Crystal; Space group; System; Functional; Remark; Result
Mg3TaPd4; P4/mmm; substitutional hafnium impurity at the tantalum site, 1 in 4; mTASK; -; density of states within about 0.4 eV of the Fermi level 0.386 states/eV per atom
HfFe4Ge2; P4_2/mnm; -; r2SCAN meta-GGA; -; volume 14.0 Å³ per atom
Ti3Cu4Al; Pmm2; Pd substituting for Cu (site 3 of 3), 1 in 16; r2SCAN meta-GGA; -; density of states within about 0.4 eV of the Fermi level 0.641 states/eV per atom
In2AlAs2Sb; Cm; (010) surface, 6.5 Å film; HSE06 hybrid DFT; -; computed band gap 0.86 eV
Cu2GeTe3; Imm2; (010) surface, 18.8 Å film; GGA-PBEsol; -; density of states within about 0.2 eV of the Fermi level 0.183 states/eV per atom
SnMoTe4; P-6m2; -; r2SCAN+rVV10; doubtful; density of states within about 0.4 eV of the Fermi level 0.374 states/eV per atom
Cu3AsS4; P-43m; substitutional tellurium impurity at the sulfur site, 1 in 16; DFT-LDA; doubtful: it includes the strain energy of another functional's geometry; substitution energy 1.13 eV
Au5Ag; P4/mmm; neutral vacancy on the gold sublattice (site 3 of 3), 24-atom cell, Ag-rich; GGA-PBEsol; -; formation energy 0.78 eV
PbCd3Se4; I-42m; -; GGA-PBEsol; -; electron effective mass 0.57 electron masses
IrCo; R3m; substitutional ruthenium impurity at the cobalt site (site 4 of 4), 25% Ru; r2SCAN meta-GGA; not the ground state; "density of states within about 0.4 eV of the Fermi level 1.021 states/eV per atom; spin polarisation near the Fermi level -24.68 %; net spin moment of the cell 6.07 μB; largest spin moment on one atom 2.023 μB"
CaTl2Br4(1 0 0) slab; C2/m; 12.2 Å film; DFT-LDA; -; ionization energy 6.54 eV
MgY2HfO6; P2_1/c; neutral vacancy on the magnesium sublattice, 40-atom cell, from the pure elements; SevenNet-l3i5 (machine-learned potential); -; formation energy 8.42 eV